fluorinated monoclinic HfO2(-111), with 18.3 F per nm², surface Hf atom (bonded to 4 F and 4 O; 2.2 Å below the adsorbate-free surface's top heavy atom) beside intact adsorbed ZnEt2, coverage 0.76 per nm² / r2SCAN ΔSCF on r2SCAN+rVV10 geometries (remark: its lab check passed, but had no case like this; the surface is metastable, as it has a lower form; its calibration, in a metal, may not carry over; a bond of the surface opens; less sure, as electrons probably drifted into a level that the hole pulls down; less sure for a transition metal in a compound) / core-level Hf 4f7/2 binding energy (from the vacuum level of the adsorbate-free surface, calibrated to one measured line): 24.77 eV